Calculated properties

## exit-channel complex of the gas-phase IrH2F4 + AlH3 → IrH3F3 + AlH2F ligand exchange, doublet spin state
ωB97X-D3(BJ) results
r(F–Al) for the extra bond linking the two reactants: 1.80 Å
F-Al MBO (additional reactant–reactant bond): 0.68
H-H bond length, additional bond between the reaction partners: 1.07 Å
Mayer bond order of the additional H–H bond between the two reactants: 0.30
Hirshfeld fragment charge (first reactant): -0.46 e
α minus β electron population on the first reactant's atoms: 0.04